With GGA-PBEsol, we obtain for hexagonal Mg6CuGa2 [P-62m] (remark: without LO-TO splitting) a top zone-centre optical mode of 261 cm^-1.